free-standing Hf0.5Zr0.5O2 slab (parent phase: polar orthorhombic Pca21, orientation: (011), cation layers: 8), polarization along c, Hf and Zr on alternating planes, (1×2) surface cell of 75 Å² with 1 OH⁻ bound to the positive side and 1 H⁺ to the negative side
functional: one-shot HSE06 on r2SCAN+rVV10 orbitals and geometries
remark: not checked against measurements; includes the effect of the field from its faces' net charge; the bare film is only metastable
adsorption energy ΔE_ads of H2O on the bare slab, normalized per pair of surface charges added (negative if stabilizing): -2.915 eV

Be-Ge codoped zincblende AlN with 8.33% and 8.33% of the cations replaced, respectively, unstressed, disorder represented by a single Al40Be4Ge4N48 quasirandom cell
functional: r2SCAN+rVV10
Q_Bader(Al), mean: 2.49 e
Q_Bader(Ge), mean: 2.04 e
Q_Bader(Be), mean: 1.73 e
Q_Bader(N), mean: -2.39 e

NiAl3 (Pnma), cementite-type structure, axes c < a < b, in tension along [001], other stresses relaxed
functional: r2SCAN
interatomic distance of the most elongated Ni-Al neighbor pair at 0% strain in tension: 2.673 Å
interatomic distance of the most elongated Ni-Al neighbor pair at 1% strain in tension: 2.705 Å
interatomic distance of the most elongated Ni-Al neighbor pair at 2.5% strain in tension: 2.752 Å
interatomic distance of the most elongated Ni-Al neighbor pair at 5% strain in tension: 2.837 Å
interatomic distance of the most elongated Ni-Al neighbor pair at 7.5% strain in tension: 2.932 Å
interatomic distance of the most elongated Ni-Al neighbor pair at 10% strain in tension: 3.039 Å

Ho-doped monoclinic Hf0.5Zr0.5O2 (P21/c) with Ho on 12.5% of cation sites and charge-compensating vacancies on 3.12% of O sites, unstressed, disorder represented by a single Hf14Zr14Ho4O62 quasirandom cell
functional: HSE06
remark: not checked against measurements
mean electronic dielectric constant: 4.27

HfO2(001) (monoclinic, hydroxylated, bridging OH at 7.6 nm⁻²), surface O atom (bonded to 2 Hf, and to Hf of the adsorbate; 0.6 Å below the adsorbate-free surface's top heavy atom; one of 2 alike) beside the adsorbed product of the step O-Hf(C5H5)(NMe2)2* + H2O → O-Hf(C5H5)(NMe2)(OH)* + HNMe2 (earlier: HfCp(NMe2)3 binds at O-H and loses NMe2 as HNMe2), θ = 0.95 nm⁻²
functional: r2SCAN on r2SCAN+rVV10 geometries
remark: the product may have lower forms
net Bader charge of the oxygen atom in the ground state: -1.30 e
QTAIM charge of O in the presence of the core hole, including the hole's charge: -0.79 e
initial-state O 1s CLS range over like atoms (max − min): 0.16 eV

thermal MoOCl4/Si2Cl6/H2 ALD of MoSi2 on tetragonal MoSi2(110) with Mo/Si termination, doses: 10 Pa for 2 s then 100 Pa for 10 s then 100 Pa for 10 s, with 5 s purges
functional: a mean-field microkinetic model on rev-vdW-DF2 (worse than guessing on published processes)
remark: this model missed its lab check; some by-products' volatility is assumed; no growth of MoSi2, with solid SiO2 favoured; that may be false, as this functional puts deposition too far uphill
net growth per cycle (GPC) of Mo at 100 °C: 0.00 atoms/nm²
net growth per cycle (GPC) of Si at 100 °C: 0.00 atoms/nm²
net growth per cycle (GPC) of Mo at 200 °C: 0.00 atoms/nm²
net growth per cycle (GPC) of Si at 200 °C: 0.00 atoms/nm²
net growth per cycle (GPC) of Mo at 300 °C: 0.00 atoms/nm²
net growth per cycle (GPC) of Si at 300 °C: 0.00 atoms/nm²

TiCl4/H2/NH3 thermal ALD of TiN (dosed in that order) on N/Ti-terminated TiN(100), doses: 10 Pa for 2 s then 100 Pa for 10 s then 100 Pa for 10 s, with 5 s purges
functional: a mean-field microkinetic model on rev-vdW-DF2 (worse than guessing on published processes)
remark: this model missed its lab check; the model lacks some of a nitride's states, so a lack of growth may be false; whether it grows is reversed if a metal atom can join or leave the film with one halogen; no growth of TiN; that may be false, as this functional puts deposition too far uphill
net growth per cycle (GPC) of N at 100 °C: 0.00 atoms/nm²
net growth per cycle (GPC) of Ti at 100 °C: 0.00 atoms/nm²
net growth per cycle (GPC) of N at 200 °C: 0.00 atoms/nm²
net growth per cycle (GPC) of Ti at 200 °C: 0.00 atoms/nm²
net growth per cycle (GPC) of N at 300 °C: 0.00 atoms/nm²
net growth per cycle (GPC) of Ti at 300 °C: 0.00 atoms/nm²

N on Si's site near the interface of pseudomorphic Si0.75Ge0.25 on Si(001), Si0.75Ge0.25 side of interface 1, depth 2.4 Å, 4 Si first neighbours
functional: HISS
remark: one site in one model; the same calculation in HSE06 missed its lab check
energy of the +1/0 transition level relative to the valence-band edge of Si0.75Ge0.25: 0.18 eV
energy of the 0/-1 transition level relative to the valence-band edge of Si0.75Ge0.25: 0.89 eV

bare rutile TiO2(110), surface Ti atom (bonded to 5 O, and to O of the adsorbate; 1.3 Å below the adsorbate-free surface's top heavy atom; one of 2 alike) beside reacted acetic acid (split into C2H3O2 (on Ti) and H (on O)), coverage 0.87 per nm²
functional: r2SCAN ΔSCF on r2SCAN+rVV10 geometries
remark: other products may be lower; less sure, as electrons probably drifted into a level that the hole pulls down; less sure for a transition metal in a compound
Ti 2p3/2 BE shift from the substrate signal: 0.20 eV
ΔBE_final(Ti 2p3/2) vs. substrate peak: 0.01 eV

CuAu-I ordered In0.5Ga0.5As (P-4m2), Sn–H defect pair (Sn_In–H_i), In and Ga in alternate (001) planes (the real alloy is mostly random), charge 0, atom: Sn with 1 H at 1.83 Å and 4 As at 2.61 to 2.88 Å, part of the defect
functional: HSE06 ΔSCF on r2SCAN geometries
remark: such values missed their lab check, which had only other elements; one k-point can split like atoms by about 0.3 eV
Sn 3d core-level binding energy shift relative to substitutional Sn on the In site in charge state +1: -0.67 eV

Ta2N (P-31m), Os on N's site, the lowest of the inequivalent sites, rich limits set by the pure elements or spontaneous vacancies, ignoring other compounds
functional: RPBE on r2SCAN geometries
remark: not checked against measurements
Os impurity formation energy in the Ta-rich limit, referenced to bulk Os: 4.79 eV
Os impurity formation energy in the N-rich limit, referenced to bulk Os: 7.15 eV

single Zr adatom at a B-type step on Zr(0001)
functional: PBEsol
adatom energy at the step bottom relative to the terrace: -1.215 eV

reaction SiCl4* → SiCl3* + Cl* on Si-terminated CoSi2(111) precovered with 2.7 Me-amd per nm², 1.49 nm² cell, Me-amd: N,N'-dimethylacetamidinate
functional: rev-vdW-DF2
remark: this method missed its lab check on clean surfaces' barriers; the layer has a lower arrangement that the search missed; the barrier may be too low, as DFT didn't follow the whole path
activation energy (Ea) relative to the adsorbed reactant state: 0.67 eV
saddle-point energy with respect to the gaseous reactant: -0.10 eV

amorphous In-Ga-Zn oxide (In:Ga:Zn = 4:1:1), H atom (of a hydroxyl; nearest O at 1.025 and 1.43 Å; its O has In at 2.04 Å (which has 6 O), In at 2.10 Å (6 O)) at interstitial H (charge -1; as a hydroxyl; nearest metals Zn at 2.5 Å, In at 2.5 Å, In at 2.7 Å, In at 2.8 Å and In at 3.0 Å)
functional: r2SCAN
remark: such values missed their lab check, which had only other elements; a learned potential made the glass; metals trap two of the electrons, and in HSE06 such forms are almost never as stable as charge +1; includes a lasting rearrangement of the glass
quadrupolar coupling C_Q(²H): 0.140 MHz
asymmetry ηQ of the quadrupole coupling tensor: 0.08

amorphous 1:3:2 indium-gallium-zinc oxide, O atom (bonded to 2 Ga and 1 Zn; 2.70 Å from the defect) at an O vacancy (charge 0; the missing O was bonded to 1 In and 2 Ga; nearest metals Ga at 1.8 Å, In at 1.8 Å, Ga at 2.8 Å, Ga at 3.3 Å and Zn at 3.3 Å)
functional: r2SCAN
remark: such values missed their lab check; a learned potential made the glass
¹⁷O C_Q: 5.60 MHz
asymmetry ηQ of the quadrupole coupling tensor: 0.39

bare α-Al2O3(1-102), ordered monolayer of the amine C8H19N (R-NH2 → RNH2*, R = octyl)
functional: r2SCAN+rVV10 on rev-vdW-DF2 geometries
remark: not checked against measurements; a small difference, which magnifies errors
reaction energy per additional molecule as coverage goes from 2.74 to 4.11 nm⁻² (negative if favourable): -2.7 eV

wurtzite GaN, Ca–P defect pair (Ca_Ga–P_N), net spin moment: 1 μB for charge +2, 0 μB for charge +1, metastable defect configuration for charge +1
functional: DD-r2SCAN + one-dimensional multiphonon theory with HSE06 coupling
remark: it has rearranged away from the named sites; one charge is never the lowest (negative U); from an extrapolated curve; such values missed their lab check badly, and real capture can be far faster
σp (direct multiphonon, 300 K, q = +1): 6.1e-17 cm²

reaction TaH2Cp2* → TaH2(Cp)* + (Cp)* on N-terminated ε-TaN(10-11)
functional: harmonic transition-state theory on optB88-vdW//rev-vdW-DF2
remark: the same calculation in rev-vdW-DF2 missed its lab check on barriers; an adsorbate's ring lies on the surface, and has nearly left its metal
log10 of the forward rate constant in s⁻¹ at 200 °C: 10.0
log10 of the forward rate constant in s⁻¹ at 300 °C: 10.6
log10 of the forward rate constant in s⁻¹ at 400 °C: 11.1

wurtzite ZnO, Cu–Li defect pair (Cu_Zn–Li_Zn), charge -1, spin 1/2, about Cs symmetry, nucleus: O with 3 Zn at 1.96 to 1.97 Å and 1 Cu at 2.01 Å, 2.01 Å from the atom with the most spin, mean of 2 alike
functional: r2SCAN on HSE06 geometries
remark: in a test radical the isotropic part was over 25% off the all-electron value
isotropic part of the ¹⁷O hyperfine tensor: -13.9 MHz
axial component of the ¹⁷O hyperfine tensor, (A∥ − A_iso)/2: -7.93 MHz

bimolecular oxidative-addition reaction between RhH(CO)3(g) and CH3OH(g) producing RhH2(CH3O)(CO)3(g)
functional: transition-state theory with Eckart tunneling on ωB97M-V//ωB97X-D3(BJ)
remark: this method missed its lab check on rates; may be far slower at low pressure
log10(k∞/cm³ molecule⁻¹ s⁻¹) at 100 °C: -35.5
log10(k∞/cm³ molecule⁻¹ s⁻¹) at 200 °C: -31.1
log10(k∞/cm³ molecule⁻¹ s⁻¹) at 300 °C: -28.2
log10(k∞/cm³ molecule⁻¹ s⁻¹) at 400 °C: -26.1

SiH4* → SiH3* + H* step on a CoSi(100) slab with Co/Si termination and 2.6 acac per nm² already adsorbed, 1.56 nm² cell, acac: acetylacetonate
functional: harmonic transition-state theory on RPBE//rev-vdW-DF2
remark: the barrier may be too high, as the path starts above the reactants' lowest state
log10 of the forward rate constant in s⁻¹ at 200 °C: 6.9
log10 of the forward rate constant in s⁻¹ at 300 °C: 7.9
log10 of the forward rate constant in s⁻¹ at 400 °C: 8.6
log10 of the reverse rate constant in s⁻¹ at 300 °C, per site at unit coverages: 13.1

Re (P6_3/mmc), Sb diffusing by the vacancy mechanism, occupying the Re lattice site, associated with a missing Re atom
functional: r2SCAN
remark: this method missed its lab check on differences between solutes
Ea for diffusion, equilibrium cv: 4.69 eV
activation energy of diffusion at a fixed vacancy concentration: 1.44 eV

Zn_Hf near the a-HfO2/a-InGa3Zn2O8 interface, distance to interface 2 = 0.9 Å, in a-HfO2, O coordination number 6
functional: r2SCAN
remark: one site in one model; shallow levels aren't counted
equilibrium trap charge state with EF at Ev of a-InGa3Zn2O8: 0.00 e
stable charge state at the CBM of amorphous InGa3Zn2O8: -2 e

beta-Ga2O3, Zn–Zn defect pair (Zn_Ga–Zn_Ga), lowest-energy structure taken separately for each charge
functional: r2SCAN
remark: the pair may not be bound; not checked against measurements
lowest principal value of the force dipole tensor at defect charge q = -2, Fermi level at the top of the valence band (positive when it dilates the crystal): 6.3 eV
middle principal elastic dipole moment at charge -2, Fermi level at VBM (sign convention: positive expands the crystal): 6.5 eV
largest principal value of the elastic dipole tensor in charge state -2 with the Fermi level at the VBM (positive for lattice expansion): 7.9 eV

polar Pca2₁ phase of Hf0.75Zr0.25O2 with 6.25 cat.% Mg and compensating vacancies on 3.12% of O sites, at zero stress, single quasirandom Hf23Zr7Mg2O62 supercell without domain walls, tensor axes: 1 long axis, 3 along P (P = 0 in fluorite)
functional: LDA
remark: not checked against measurements
elastic stiffness coefficient c11 (Voigt notation): 376 GPa
elastic stiffness coefficient c22 (Voigt notation): 391 GPa
elastic stiffness coefficient c33 (Voigt notation): 398 GPa
elastic stiffness coefficient c23 (Voigt notation): 138 GPa
elastic stiffness coefficient c13 (Voigt notation): 125 GPa
elastic stiffness coefficient c12 (Voigt notation): 157 GPa

reaction Cu(hfac)(cod)* → Cu(CF3C(O)CC(CF3)O)(cod)* + H* on Al-terminated θ-CuAl2(001) precovered with 21.9 Cu per nm², 1.83 nm² cell, cod: 1,5-cyclooctadiene, hfac: hexafluoroacetylacetonate
functional: rev-vdW-DF2
remark: this method missed its lab check on clean surfaces' barriers; the barrier may be far too high, as the path may not begin at the reactant's lowest pose; counts from the reactant's rearranged layer; the top may be too high, as its layer is in a higher form than the reactant's; the layer is metastable; the clean surface was searched harder than the layer; it binds differently on the clean surface
change in apparent activation energy relative to the clean surface, both measured from the gas phase: 0.44 eV

Si dangling bond (backed by three O) with added SH near the interface of SiO2 on Si0.5Ge0.5(001) strained to Si, at a depth of 3.2 Å in amorphous SiO2 from interface 2
functional: HSE06
remark: one site in one model; its depth differs with its charge
net spin magnetic moment in charge state 0: 0.00 μ_B

PtAl2 (Fm-3m), CaF2-type, uniaxial tensile stress along [111] superimposed on a fixed hydrostatic pressure of 4 GPa, other stresses relaxed, stress and strain measured from the pressurized state
functional: PBEsol
true axial stress σt under 1% tensile strain: 1.30 GPa
true axial stress σt under 2.5% tensile strain: 3.05 GPa
true axial stress σt under 5% tensile strain: 5.93 GPa
true axial stress σt under 7.5% tensile strain: 8.53 GPa
true axial stress σt under 10% tensile strain: 10.6 GPa
true axial stress σt under 12.5% tensile strain: 12.1 GPa

surface reaction SiH3SiH2SiH2(a) → SiH3SiH2(a) + SiH2(a) on NiSi(010) terminated by both Ni and Si atoms (cell with b < a < c)
functional: harmonic transition-state theory on RPBE//rev-vdW-DF2
remark: the barrier may be far too high, as the path may not begin at the reactant's lowest pose
log10 of the reverse rate constant in s⁻¹ at 300 °C, per site at unit coverages: 2.0

a-In2O3, O atom (bonded to 4 In at 2.19 to 2.27 Å), sample 5, generated by quenching, no defect introduced
functional: HSE06 on r2SCAN geometries
remark: such values missed their lab check; a learned potential made the glass
¹⁷O C_Q: 0.78 MHz

rhombohedral Bi2Te3, P dopant on a Te site, at the 6c position surrounded by 3 Bi and 2 Te atoms at 3.36 Å on average, taking μ from the elemental phases
functional: HSE06
remark: not checked against measurements
defect formation energy at mid-gap: 1.14 eV
lowest-formation-energy charge state at midgap: -1 e
defect formation energy at the valence band maximum (q = -1): 1.58 eV

(2×2)-reconstructed GaAs(100) surface with singly H-capped As dimers, etch step *AsH + HI(g) → I (on 2 Ga) + *AsH-H (HI splitting its H-I bond), 1.28 nm² slab cell
functional: r2SCAN+rVV10
new As–H bond length in the product: 1.52 Å